ordered Ti₀.₅Zr₀.₅S₂ (P-3m1, No. 164) by PBE+D3(BJ) → E_form -1.50 eV per atom
LuNaS₂ (R-3m, No. 166) by HSE06@PBE → computed E_gap 3.41 eV
TaTi (P3m1, No. 156), external pressure of 6 GPa by PET-OMat-S (machine-learned potential) → mean atomic volume 17.3 A^3/atom
Sb₂Se₃ (Pnma, No. 62) by PBE+D3(BJ) → a-axis lattice constant 11.68 Å, b 3.989 Å, c-axis length 11.31 Å, D_calc 6.056 g/cc, average nearest-neighbour interatomic distance 2.692 Å, shortest bond length from Sb to its first coordination sphere 2.641 Å [experiment: a = 11.68 Å (300 K, on the paper's own axes), density 5.81 g/cm³ (orthorhombic)]
ordered Ta₀.₇₅Nb₀.₂₅C (C2/m, No. 12), ε_biax = +3% in the (001) plane by DFT-r2SCAN → a-axis lattice constant 10.80 Å, b 3.254 Å, c-axis length 5.392 Å, D_calc 12.17 g/cc, average nearest-neighbour interatomic distance 2.224 Å, shortest bond length from Ta to its first coordination sphere 2.217 Å
ordered Sn₁.₅Ge₀.₅SiN₄ (Pm, No. 6), +1% strain applied along the [001] axis by DFT-PBE → total energy per atom referenced to zero strain 0.588 meV/atom, uniaxial stress (+ tensile, − compressive) 1.443 GPa
Tl2OsBr6 (Fm-3m) by DFT (LDA) → E_form -0.72 eV per atom
ordered W₀.₅Mo₀.₅O₃ (P4/mmm, No. 123), external pressure of 10 GPa by DFT-PBEsol → density of states N(E) averaged over approximately EF ± 0.2 eV 0.073 states/eV per atom
Pt2Si3C3Sn2 (P3m1), +2.4% biaxial strain in the (11-20) plane by rVV10 → mean atomic volume 15.9 A^3/atom
HfO₃Pd (R-3, No. 148), +1% strain applied along the [0001] axis by DFT-r2SCAN → density of states N(E) averaged over approximately EF ± 0.2 eV 1.050 states/eV per atom, total energy per atom referenced to zero strain 0.469 meV/atom, uniaxial stress (+ tensile, − compressive) 1.259 GPa
BaO₃Ti (Amm2, No. 38), ε_biax = +2% in the (001) plane by DFT-PBEsol → total energy per atom referenced to zero strain 10.06 meV/atom, ⟨σ∥⟩ (tension positive) 6.423 GPa
AlN (P6₃mc, No. 186), in the unit cell of NbN by DFT-r2SCAN (remark: doubtful) → average nearest-neighbour interatomic distance 1.882 Å
NdPtSn (P-62m) by DFT-PBE → largest on-site spin moment 3.032 μ_B
anti-Ruddlesden-Popper Ca₄OSb₂, biaxially strained by +1.6% in the (001) plane, cell otherwise fixed by DFT-PBEsol (remark: doubtful) → relative permittivity εr (electronic contribution, averaged over directions) 9.769, mean long-wavelength refractive index 3.126
Ti₂W₅ (Fmmm, No. 69), +2% strain along the [100] axis, no transverse cell relaxation by DFT-PBEsol → average nearest-neighbour interatomic distance 2.732 Å, shortest bond length from W to its first coordination sphere 2.719 Å, first-shell W bond distance (max.) 2.757 Å
ordered AlP₀.₅As₀.₅ (Cm, No. 8), external pressure of 6 GPa by DFT-r2SCAN → computed Eg^dir 1.975 eV
ordered Mg₀.₅Cd₀.₅Se (P3m1, No. 156), 38% unlike-species pairs, P3m1 ordering by DFT-PBE → relative energy vs. P63mc ordering -0.894 meV/atom
AlLaO₃ (I4/mcm, No. 140), sheared by +4.5% between the [110] and [001] axes by DFT-r2SCAN → average nearest-neighbour interatomic distance 2.024 Å, shortest bond length from Al to its first coordination sphere 1.899 Å, first-shell Al bond distance (max.) 1.907 Å
TaMo2 (Fmmm), +0.75% biaxial strain in the (001) plane by EAM (force field) → mean atomic volume 16.4 A^3/atom
AgAlMn₂ (P4/mmm, No. 123), FM ordering by DFT (LDA) → density of states N(E) averaged over approximately EF ± 0.4 eV 0.869 states/eV per atom, spin polarization P close to the Fermi level -26.12 %, largest on-site spin moment 2.551 μ_B
LaSb₂Y (P4/mmm, No. 123) by PET-MAD-S 1.6 (machine-learned potential) → E_form -1.43 eV per atom
BaPt₂S₃ (P4₁2₁2, No. 92) by DFT (LDA) → average electron effective mass 0.98 m₀
MoNb (R-3m, No. 166) by MACE-MPA-0 (machine-learned potential) (remark: without LO-TO splitting) → highest phonon wavenumber at q = 0 (without LO–TO splitting) 239 1/cm
La₂MnO₆Ti (Fm-3m, No. 225) by DFT (LDA) → mean atomic volume 11.0 A^3/atom
Al₄BaHf (F-43m, No. 216), biaxially strained by +2% in the (111) plane, cell otherwise fixed by MACE-MPA-0 (machine-learned potential) → total energy per atom referenced to zero strain 8.511 meV/atom, ⟨σ∥⟩ (tension positive) 3.074 GPa
NbWMo2S8 (Pmm2) by rev-vdW-DF2 → E_form -1.06 eV per atom
Ti2AlN (P63/mmc), -3% biaxial strain in the (0001) plane by DFT-PBEsol → density of states N(E) averaged over approximately EF ± 0.2 eV 0.442 states/eV per atom, total energy per atom referenced to zero strain 27.82 meV/atom, ⟨σ∥⟩ (tension positive) -12.13 GPa
AlAs₃GaIn (P3m1, No. 156) by LAK → mean atomic volume 25.8 A^3/atom
NiPtSi₂ (Pmc2₁, No. 26) by DFT-PBE → first-shell Ni bond distance (max.) 2.824 Å
Au₅Pt₃ (P4mm, No. 99) by PET-OMat-S (machine-learned potential) → E_form 0.01 eV per atom
Al₄In₂N₃Sb₃ (P3m1, No. 156) by rVV10+SOC → mean atomic volume 19.7 A^3/atom
PtSe, sheet by rev-vdW-DF2 (remark: without LO-TO splitting) → highest phonon wavenumber at q = 0 (without LO–TO splitting) 207 1/cm